formula	symmetry	theory	result
SnIr₂SrSb	P4/nmm, #129	HSE06	near-Fermi-level density of states (DOS, window half-width ≈ 0.4 eV) 0.433 states/eV per atom; GH 41.90 GPa; E_VRH 113.1 GPa; stiffness matrix element C11 154.7 GPa; stiffness matrix element C12 106.1 GPa; stiffness matrix element C13 104.1 GPa
Nb6WMo5	Immm	LDA	near-Fermi-level density of states (DOS, window half-width ≈ 0.4 eV) 0.687 states/eV per atom